First-principles data

At the r2SCAN-D4//ωB97X-D3(BJ) level, gas-phase dissociative attachment (e + Fe(PF3)3 → PF3⁻ + Fe(PF3)2) (remark: not checked against measurements) shows a thermochemical onset at 0 K of 2.01 eV.

According to HSE06, an As atom occupying a N lattice site in wurtzite aluminium nitride (space group P6_3mc) (charge +3, spin 1/2, about C1 symmetry, nucleus: Al with 4 N at 1.87 to 1.97 Å, 3.13 Å from the atom with the most spin) (remark: the isotropic part lacks core polarization) has a ²⁷Al Fermi contact coupling A_iso of 10.1 MHz and an axial part b of the aluminum-27 hyperfine interaction (A∥ = A_iso + 2b) of 1.20 MHz.

At the CCSD(T)//ωB97X-D3(BJ) level, vapor-phase SbCl3(PH3) splitting into neutral SbCl3 and PH3 fragments (remark: not checked against measurements) shows a bond cleavage energy at 0 K of 0.12 eV.

According to transition-state theory on rev-vdW-DF2//r2SCAN+rVV10, MoCl5 adsorbed on a full inhibitor layer of acetic acid (bound by AcOH → C2H3O2* + H*; 3.2 per nm²) on bare C54-phase TiSi2(001) (1.57 nm² cell, gas at 10 Pa) (remark: not checked against measurements; the slab has a lower form; with estimated vibrations) has a log10 of the equilibrium site occupancy (fraction of sites) by the intact molecule at 400 °C, neglecting reactions of -4.4.